Calculated properties

neodymium dititanate in I4/mmm, No. 139 / r2SCAN / heat of formation -3.53 eV atom⁻¹